DFT results

With M08-SO, we obtain for N replacing O (NO) in orthorhombic Au5 O2 Rb7 [Immm, #71] (sublattice concentration 1/4) (remark: doubtful: the cells may differ in a second way, such as a distortion that only some of them made, so their differences needn't come from the stated change) a calculated width of the largest electronic gap close to EF of 2.490 eV and a calculated ε(lowest unoccupied) − ε(highest occupied) of 2.490 eV.